[DFT-r2SCAN] CaPdH2 (P4/mmm): net moment = 0.00 μB per atom
[Boltzmann equation in r²SCAN] NaTaO2 (R3m), temperature: 300: mean lattice thermal conductivity in r2SCAN at 300 K = 40.0 W/(m K)
[r²SCAN+rVV10] ZnWN2 (R3m): density = 11.04 g/cm³, energy above competing phases = 6 meV/atom, cohesive energy = 5.41 eV/atom
[DFT-r2SCAN] Li5Mg2N3 (R-3m): volume = 10.4 Å³ per atom
[HSE06+D3] Ga2Te5(NH2)2 (P1): net moment = 0.00 μB per atom
[DFT-r2SCAN] BaTl4 (I4/mmm): net moment = 0.00 μB per atom
[r²SCAN+rVV10] AsSeI (Pna21): energy of formation = -0.18 eV per atom
[r²SCAN+rVV10] Na2LiI3Br2 (C2/m): energy of formation = -1.20 eV per atom